| formula | case | functional | TS distance between the two Si atoms that become bonded [angstrom] | d(H–Si) at the TS (bond formed) [angstrom] | d(Si–H) at the TS (bond cleaved) [angstrom] | lower bound on ν‡ (imaginary mode, absolute value) [1/cm] |
|---|---|---|---|---|---|---|
| clean Si(001)-2×1, strained by −1.5% in its plane | reaction SiH2Cl2(g) → SiHCl2* + H* (dissociative adsorption) at the two atoms of one dimer (bare Si and bare Si), 2.29 nm² cell | r2SCAN+rVV10 | 2.82 | 1.65 | 1.63 | 80 |